Computed values

Crystal; Space group; Method; Result
hexagonal Y3Rh9Sn3B2; P-62m; DFT (r2SCAN); "partial DOS of Y 4d states at E_F per eV and Y atom 0.22; partial DOS of Rh 4d states at E_F per eV and Rh atom 0.33; partial DOS of Sn 5s states at E_F per eV and Sn atom 0.022; partial DOS of Sn 5p states at E_F per eV and Sn atom 0.20; partial DOS of B 2p states at E_F per eV and B atom 0.13"
CaRh2Ga3; P6/mmm; DFT (r2SCAN); worst-axis resistivity scaling figure of merit ρ_0 × λ 27.2 ×10⁻¹⁶ Ω m²